Q: What does PBEsol on HSE06 geometries give for Zn on Si's site next to interstitial O in diamond cubic Si [Fd-3m] (charge -1, spin 1/2, about Cs symmetry, nucleus: Si with 4 Si at 2.36 to 2.37 Å, 3.87 Å from the atom with the most spin, mean of 2 alike) (remark: the isotropic part lacks core polarization)?
A: The isotropic HFCC of ²⁹Si is -19.2 MHz and the ²⁹Si anisotropic HFCC A_aniso (A∥ = A_iso + 2A_aniso) is -3.35 MHz.

Q: What does DD-PBE0 on HSE06 geometries give for an oxygen–hydrogen defect pair (O(C)–Hᵢ) in 4H-CSi (4H polytype, charge 0, spin 1/2, on the quasi-cubic site of C, about C1 symmetry, nucleus: Si with 4 C at 1.88 to 1.89 Å, 3.05 Å from the atom with the most spin) (remark: this charge is never the stable one; rough, as it's sensitive to the k-mesh; the isotropic part lacks core polarization)?
A: The isotropic HFCC of ²⁹Si is -32.9 MHz and the ²⁹Si anisotropic HFCC A_aniso (A∥ = A_iso + 2A_aniso) is -0.68 MHz.

Q: What does DD-PBE0 on HSE06 geometries give for interstitial tantalum (Taᵢ) in β-N₄Si₃ (charge +3, spin 1, about S6 symmetry, nucleus: Si with 4 N at 1.72 to 1.75 Å, 4.55 Å from the atom with the most spin, mean of 6 alike) (remark: the isotropic part lacks core polarization)?
A: The isotropic HFCC of ²⁹Si is -0.38 MHz and the ²⁹Si anisotropic HFCC A_aniso (A∥ = A_iso + 2A_aniso) is -0.13 MHz.